* amorphous InGaZnO4 with a low mass density of 5.53 g cm⁻³, O atom (bonded to 1 In, 1 Ga and 2 Zn at 1.89 to 2.17 Å), defect-free, melt-quenched sample 3: r2SCAN with semicore states (remark: such values missed their lab check; a learned potential made the glass) ¹⁷O QCC (C_Q) 2.54 MHz
* amorphous Ga-Zn mixed oxide with a molar Ga-to-Zn ratio of 1:2, O atom (bonded to 1 Ga and 2 Zn; 3.15 Å from the defect) at an O vacancy holding one H (charge -1; as H on metal; the missing O was bonded to 1 Ga and 3 Zn; nearest metals Zn at 1.5 Å, Zn at 1.6 Å, Zn at 1.8 Å, Zn at 2.0 Å and Zn at 3.3 Å): LAK on r2SCAN geometries (remark: such values missed their lab check; a learned potential made the glass; metals trap two of the electrons, and in HSE06 such forms are almost never as stable as charge +1; the sign means little, as η is near 1) ¹⁷O QCC (C_Q) -4.02 MHz
* amorphous In-Ga-Zn oxide (In:Ga:Zn = 5:1:6), O atom (bonded to 1 In and 3 Zn; 2.72 Å from the defect) at an O vacancy holding two H (charge 0; as two H on metals; the missing O was bonded to 1 In and 3 Zn; nearest metals Zn at 1.9 Å, Zn at 1.9 Å, In at 2.1 Å, Zn at 2.2 Å and In at 3.6 Å): HSE06 on r2SCAN geometries (remark: such values missed their lab check; a learned potential made the glass) ¹⁷O QCC (C_Q) -3.58 MHz
* amorphous Ga-Zn mixed oxide with a molar Ga-to-Zn ratio of 1:5, O atom (bonded to 3 Zn; 3.91 Å from the defect) at interstitial H (charge -1; as a hydroxyl; nearest metals Zn at 2.4 Å, Zn at 2.4 Å, Zn at 2.4 Å, Ga at 2.9 Å and Zn at 2.9 Å): LAK on r2SCAN geometries (remark: such values missed their lab check; a learned potential made the glass; metals trap two of the electrons, and in HSE06 such forms are almost never as stable as charge +1) ¹⁷O QCC (C_Q) 5.47 MHz
* amorphous In-Ga-Zn oxide (In:Ga:Zn = 1:3:6), O atom (bonded to 1 In, 1 Ga and 2 Zn; 3.83 Å from the defect) at an O vacancy (charge 0; the missing O was bonded to 1 In, 2 Ga and 1 Zn; nearest metals Ga at 1.7 Å, Ga at 1.7 Å, Zn at 1.8 Å, In at 2.7 Å and Ga at 3.2 Å): r2SCAN (remark: such values missed their lab check; a learned potential made the glass) ¹⁷O QCC (C_Q) -3.19 MHz, EFG asymmetry parameter η 0.79
* amorphous In2O3, O atom (bonded to 4 In at 2.16 to 2.28 Å), defect-free, quenched sample 2: HSE06 on r2SCAN geometries (remark: such values missed their lab check; a learned potential made the glass) ¹⁷O QCC (C_Q) -2.97 MHz
* In-Ga-Zn oxide (amorphous, 1:4:1 metal atomic ratio), O atom (bonded to 1 In, 1 Ga and 1 Zn; 3.20 Å from the defect) at an O vacancy (charge +2; the missing O was bonded to 2 In and 1 Ga; nearest metals Ga at 2.2 Å, In at 2.5 Å, In at 2.6 Å, Ga at 3.1 Å and In at 3.4 Å): HSE06 on r2SCAN geometries (remark: such values missed their lab check; a learned potential made the glass) ¹⁷O QCC (C_Q) 5.80 MHz
* In-Ga-Zn oxide (amorphous, 1:1:2 metal atomic ratio), O atom (bonded to 1 In, 1 Ga and 1 Zn at 1.83 to 2.07 Å), defect-free, melt-quenched sample 3: HSE06 on r2SCAN geometries (remark: such values missed their lab check; a learned potential made the glass) ¹⁷O QCC (C_Q) 5.40 MHz
* In-Ga-Zn oxide (amorphous, 1:2:1 metal atomic ratio), O atom (bonded to 2 Ga and 1 Zn; 3.31 Å from the defect) at an O vacancy (charge +2; the missing O was bonded to 1 Ga and 3 Zn; nearest metals Zn at 2.2 Å, Zn at 2.4 Å, Ga at 2.7 Å, Zn at 2.9 Å and In at 3.5 Å): r2SCAN (remark: such values missed their lab check; a learned potential made the glass) ¹⁷O QCC (C_Q) 4.73 MHz, EFG asymmetry parameter η 0.45
* amorphous In-Ga-Zn oxide (In:Ga:Zn = 2:1:2), O atom (bonded to 2 In and 2 Zn; 3.76 Å from the defect) at interstitial H (charge +1; as a hydroxyl; nearest metals Ga at 2.3 Å, Ga at 2.5 Å, Zn at 2.7 Å, Ga at 3.3 Å and In at 3.3 Å): r2SCAN (remark: such values missed their lab check; a learned potential made the glass; includes a lasting rearrangement of the glass) ¹⁷O QCC (C_Q) 1.92 MHz, EFG asymmetry parameter η 0.88
* amorphous In-Ga mixed oxide with a molar In-to-Ga ratio of 2:1, O atom (bonded to 3 In; 2.98 Å from the defect) at an O vacancy holding one H (charge -1; as H on metal; the missing O was bonded to 2 In and 1 Ga; nearest metals In at 1.8 Å, In at 2.2 Å, Ga at 2.9 Å, Ga at 3.2 Å and Ga at 3.2 Å): LAK on r2SCAN geometries (remark: such values missed their lab check; a learned potential made the glass; it may ionize in a larger cell; metals trap two of the electrons, and in HSE06 such forms are almost never as stable as charge +1) ¹⁷O QCC (C_Q) 2.61 MHz
* In-Ga-Zn oxide (amorphous, 3:2:1 metal atomic ratio), O atom (bonded to 2 In and 1 Ga; 3.46 Å from the defect) at an O vacancy holding two H (charge 0; as two H on metals; the missing O was bonded to 2 In, 1 Ga and 1 Zn; nearest metals Zn at 1.9 Å, Ga at 2.1 Å, In at 2.5 Å, In at 3.1 Å and In at 3.6 Å): r2SCAN (remark: such values missed their lab check; a learned potential made the glass) ¹⁷O QCC (C_Q) 5.75 MHz, EFG asymmetry parameter η 0.23
* amorphous In-Ga oxide (In:Ga = 1:5), O atom (bonded to 3 Ga; to 1 In and 2 Ga without the defect; 3.76 Å from the defect) at interstitial H (charge -1; as a hydroxyl; nearest metals Ga at 2.5 Å, In at 2.5 Å, Ga at 2.5 Å, Ga at 2.8 Å and In at 2.9 Å): HSE06 on r2SCAN geometries (remark: such values missed their lab check; a learned potential made the glass; metals trap two of the electrons, and in HSE06 such forms are almost never as stable as charge +1) ¹⁷O QCC (C_Q) 5.61 MHz
* amorphous In-Zn oxide (In:Zn = 1:3), O atom (bonded to 3 Zn; to 4 Zn without the defect; 1.72 Å from the defect) at interstitial H (charge +1; as a hydroxyl; nearest metals Zn at 2.5 Å, Zn at 2.5 Å, Zn at 2.5 Å, Zn at 2.6 Å and Zn at 2.7 Å): HSE06 on r2SCAN geometries (remark: such values missed their lab check; a learned potential made the glass) ¹⁷O QCC (C_Q) 3.39 MHz
* In-Ga-Zn oxide (amorphous, 2:1:3 metal atomic ratio), O atom (bonded to 1 In, 1 Ga and 2 Zn; 3.53 Å from the defect) at an O vacancy (charge 0; the missing O was bonded to 1 In, 1 Ga and 2 Zn; nearest metals Zn at 1.7 Å, In at 1.7 Å, Ga at 2.0 Å, Zn at 2.4 Å and Zn at 3.5 Å): HSE06 on r2SCAN geometries (remark: such values missed their lab check; a learned potential made the glass; it may ionize in a larger cell; includes a lasting rearrangement of the glass) ¹⁷O QCC (C_Q) 3.56 MHz
* amorphous In-Ga-Zn oxide (In:Ga:Zn = 4:2:3), O atom (bonded to 4 Zn at 1.91 to 2.15 Å), defect-free, quenched sample 5: r2SCAN with semicore states (remark: such values missed their lab check; a learned potential made the glass; the sign means little, as η is near 1) ¹⁷O QCC (C_Q) 2.42 MHz